{"formula": "ferroelectric orthorhombic hafnium(IV) oxide", "case": "La_Hf-Ta_Hf pair, charge -1, spin 1/2, about C1 symmetry, nucleus: Hf with 7 O at 2.03 to 2.27 Å, 3.43 Å from the atom with the most spin", "xc": "r2SCAN on HSE06 geometries", "remark": "the electron may be partly the host's own", "net spin on the atom (in its Voronoi cell) [electrons]": 0.002}